Crystal  Space group  Theory  ΔE_mix vs. C2/m YS2 and C2/m YSe2 [meV atom⁻¹]
YSeS  P1  MS0  24.74